Calculated properties

| formula | space group | theory | result |
|---|---|---|---|
| FeVO4 | I-4 | r2SCAN+U | effective hole mass parallel to the ab plane 6.4 m_e; m_h* along c 15 m_e |
| CaMoO4 | #12 | r²SCAN | hole effective mass along [010] 12 m_e; hole band mass in a direction inclined at 6° to [100] 25 m_e |